Computed values

* As dangling bond (backed by one Al, one Ga and one In) with added O near the interface of Al$_{2}$O$_{3}$ on As-terminated In$_{0.5}$Ga$_{0.5}$As(001), In$_{0.5}$Ga$_{0.5}$As side of interface 2 with Al$_{2}$O$_{3}$ (lower In$_{0.5}$Ga$_{0.5}$As(001) face, As-terminated), distance 0.8 Å: r²SCAN (remark: one site in one model; the defect moves or rebonds away from this site; the site was built around H, so may be tight; a lower structure may be missing; the passivant also bonds to other atoms; not checked against measurements) final-minus-initial energy of the passivation reaction, exchanging atoms with molecular O$_{2}$, at E$_{F}$ = E$_{v}$ + E$_{g}$/2 of In$_{0.5}$Ga$_{0.5}$As -3.28 eV, passivation reaction energy (negative if exothermic) from H2O, releasing H2 (Fermi level at mid-gap of In0.5Ga0.5As) -0.79 eV